CaFe2O4-type strontium indate, temperature: 300 by HSE => lattice thermal conductivity in its best direction at 300 K by the Boltzmann equation in HSE06 9.59 W/(m K), mean lattice thermal conductivity with one isotope of each element at 300 K by the Boltzmann equation in HSE06 6.43 W/(m K), share of the heat-carrying phonons' scattering that is by four-phonon collisions at 300 K by the Boltzmann equation in HSE06 4.6 %, free path beyond which half of the heat is carried at 300 K by the Boltzmann equation in HSE06 30.8 nm, lattice thermal conductivity along a at 300 K by the Boltzmann equation in HSE06 5.06 W/(m K), lattice thermal conductivity along b at 300 K by the Boltzmann equation in HSE06 9.59 W/(m K)
Sb₂SiTe₄ (space group R-3m) by vdW-DF-cx => density 6.27 g/cm³, energy above competing phases 62 meV/atom, states at Fermi level 0.00 per eV per atom